monoclinic Sn4Cd2Pb2Te3S5 (Cm, No. 8) | r2SCAN (remark: doubtful: it includes the strain energy of another functional's geometry) | enthalpy of mixing ΔH_mix from the Imma end members PbCdSn2Te4 and PbCdSn2S4: 12.98 meV per atom